Within MACE-MPA-0+D3(BJ) (machine-learned potential), Mo2SSe2Te (space group P-6m2) is found to have a shear modulus (VRH average) of 29.32 GPa, an isotropic Young's modulus in the Voigt–Reuss–Hill (VRH) scheme of 74.46 GPa, a single-crystal elastic constant C11 of 168.0 GPa, a single-crystal elastic constant C12 of 34.39 GPa, a single-crystal elastic constant C13 of 19.20 GPa and a single-crystal elastic constant C33 of 62.15 GPa. Mn4Co3Ni (space group P4/mmm) was studied in MACE-MPA-0 (machine-learned potential), where its shear modulus (VRH average) equals 93.41 GPa, its isotropic Young's modulus in the Voigt–Reuss–Hill (VRH) scheme equals 236.9 GPa, its single-crystal elastic constant C11 equals 239.9 GPa, its single-crystal elastic constant C12 equals 135.0 GPa, its single-crystal elastic constant C13 equals 133.8 GPa and its single-crystal elastic constant C33 equals 248.8 GPa. The (100) face of Au2Cu8Si (space group C2/m) (d_slab = 12.7 Å) was studied in HSE06 (remark: doubtful: it includes the strain energy of another functional's geometry), where its specific surface energy equals 1.30 J m-2. Within HSE06, a (110) film of HfAgCuIn (about 14 Å thick, with Li for the outermost Ag) (remark: doubtful) is found to have an electronic density of states near the Fermi level (within about 0.2 eV) of 0.351 states/eV per atom. Sc2Ag2Ti2Se7S (space group Cm) was studied in TM (remark: doubtful: it includes the strain energy of another functional's geometry), where its mixing energy relative to ScAgTiS4 and ScAgTiSe4 in the Imma structure equals 2.588 meV atom⁻¹. Within PET-OMAD-S (machine-learned potential), the (10-10) face of ScZrN2 (space group R-3m) (d_slab = 9.2 Å) is found to have a specific surface energy of 3.13 J m-2. The (010) surface of Ba3Ag4Sn2 (space group C2/m) (9.6 Å film) was studied in HSE06, where its calculated bandgap energy equals 0.00 eV. Within HSE06, CaAu2In2 (space group I4/mmm) is found to have an electronic density of states near the Fermi level (within about 0.2 eV) of 0.414 states/eV per atom. La3Pt3Ge (space group P-1) was studied in r²SCAN, where its electronic density of states near the Fermi level (within about 0.4 eV) equals 0.709 states/eV per atom. A (10-11) film of CoNi2Al2 (about 9 Å thick (on the ordered crystal's own axes), with Cu for the outermost Al) was studied in HSE06 (remark: doubtful), where its work function equals 4.23 eV. The Al_Sn[0] defect in YAlSn2 (space group P4/mmm) (32-atom host supercell) was studied in PBEsol, where its electronic density of states near the Fermi level (within about 0.4 eV) equals 0.477 states/eV per atom. The Nb_Hf defect in Hf2Ni2AlSb (space group Fdd2) (1 of 8 replaced) was studied in r²SCAN, where its unit cell dimension a equals 8.444 Å, its lattice parameter b equals 8.435 Å, its lattice parameter c equals 11.94 Å, its mean dopant-site bond length (CN = 10) equals 2.799 Å and its lattice volume change on a per-atom basis equals -0.809 %. Within PBEsol, a (10-10) film of MoVC2 (around 10 angstroms thick, outermost carbon swapped out for silicon) is found to have an electronic density of states near the Fermi level (within about 0.2 eV) of 0.873 states/eV per atom. The Al_Ge defect in skutterudite BaPt4Ge12 (Al doping level: 4.17%) was studied in PBEsol (remark: doubtful: this method may have relaxed the cell to another structure than the given one), where its electronic density of states near the Fermi level (within about 0.4 eV) equals 0.477 states/eV per atom. The (001) face of Ba2PdO3 (space group Immm) (d_slab = 13.2 Å) was studied in PBEsol, where its specific surface energy equals 0.46 J m-2. Within HSE06, Li2BeGe (space group F-43m) is found to have a calculated bandgap energy of 0.64 eV. Within r²SCAN, the Sc_Ti defect in Ti4Co7Ge6 (space group Im-3m) (1 of 8 replaced) is found to have an electronic density of states near the Fermi level (within about 0.4 eV) of 0.634 states/eV per atom. iron germanide (space group Pm-3m) was studied in r²SCAN, where its shear modulus (VRH average) equals 49.56 GPa, its isotropic Young's modulus in the Voigt–Reuss–Hill (VRH) scheme equals 137.8 GPa, its single-crystal elastic constant C11 equals 381.0 GPa, its single-crystal elastic constant C12 equals 123.0 GPa, its single-crystal elastic constant C44 equals 22.73 GPa and its transverse sound velocity vt of the polycrystalline aggregate equals 2.329 km s⁻¹. Within HSE06, the In_Pd[0] defect in Ti2Pd2Au2InAl (space group P-4m2) (32-atom host supercell) is found to have an electronic density of states near the Fermi level (within about 0.4 eV) of 0.364 states/eV per atom. Within HISS, the Al_B defect in Mg2Rh5GaB2 (space group P4/mbm) (1 of 8 replaced) is found to have an electronic density of states near the Fermi level (within about 0.4 eV) of 0.207 states/eV per atom. The (110) face of Co2ZnSi (space group P4/mmm) (d_slab = 15.2 Å) was studied in PBEsol, where its specific surface energy equals 2.19 J m-2. A neutral Sn vacancy (site 1 of 2) in CuGaSn3O8 (space group Cm) (26-atom cell) was studied in v2-sregTM, where its electronic density of states near the Fermi level (within about 0.4 eV) equals 0.272 states/eV per atom. In2Ga4SeS5 (space group Cm) was studied in r2SCAN+D3(BJ), where its heat of formation equals -0.74 eV atom⁻¹. Cs2Rb2Na4SeS3 (space group I4mm) was studied in r²SCAN, where its directionally averaged hole effective mass (harmonic mean) equals 1.302 m_0 and its mixing energy relative to CsRbNa2S2 and CsRbNa2Se2 in the P4mm structure equals 1.810 meV atom⁻¹. Within HSE06, PbGeGa2F10 (space group C2) is found to have a directionally averaged hole effective mass (harmonic mean) of 4.827 m_0. Within PBEsol, the Mn_Zr defect in rock-salt zirconium monocarbide (space group Fm-3m) (1 of 16 replaced) is found to have an electronic density of states near the Fermi level (within about 0.4 eV) of 0.174 states/eV per atom, a spin polarization near EF of 2.34 %, a cell spin magnetic moment of 2.804 μ_B and a highest spin magnetic moment among all atomic sites of 2.501 μ_B. The Ba_Ca defect in CaNi2P2O8 (space group R-3) (1 of 4 replaced) was studied in PBEsol+U, where its cell spin magnetic moment equals 0.000 μ_B and its highest spin magnetic moment among all atomic sites equals 1.726 μ_B. Within HSE06, the C_O defect (site 8 of 8) in silicon dioxide (space group C2/m) (1 of 24 replaced) is found to have a unit cell dimension a of 10.28 Å, a lattice parameter b of 15.35 Å, a lattice parameter c of 8.948 Å, a mean dopant-site bond length (CN = 2) of 1.794 Å and a lattice volume change on a per-atom basis of 0.659 %. The (100) face of ferric arsenate (space group Pmn21) (d_slab = 11.6 Å) was studied in r²SCAN (remark: not the ground state), where its mean nearest-neighbor separation equals 1.737 Å, its film thickness t from the outermost nuclear positions equals 11.20 Å and its shortest nearest-neighbor distance equals 1.670 Å. The Vac_S[0] defect (next to 3 Zn) in a sheet of ZIS (28-atom host supercell) was studied in PBEsol (remark: doubtful: the moment doesn't fit the electron count, so bands are partly filled on this k-mesh), where its cell spin magnetic moment equals 0.949 μ_B and its highest spin magnetic moment among all atomic sites equals 0.064 μ_B. The (100) surface of La2FeAlO6 (space group I4/m) (5.4 Å film) was studied in HISS (remark: not the ground state), where its ionization potential (IP) equals 6.68 eV. Within PBEsol, the Cd_Zn defect in SrAu2Zn2 (space group I4/mmm) (Cd doping level: 25%) is found to have an electronic density of states near the Fermi level (within about 0.4 eV) of 0.409 states/eV per atom.